Calculated properties

Compound & Functional & Smallest bond length between P of the adsorbate and Al of the surface [Å] & r(P–H) within the adsorbate [Å] \\
\hline
PH* on Al-terminated Ni2Al3(10-11) & rev-vdW-DF2 & 2.52 & 1.45 \\